First-principles data

| crystal | functional | remark | activation barrier from the adsorbed reactant [eV] | energy of the transition state relative to the gas-phase reactant [eV] |
|---|---|---|---|---|
| CH3CHNCH3* → CH3CNCH3* + H* on Ru(10-11) | rev-vdW-DF2 | this method missed its lab check | 0.08 | -2.20 |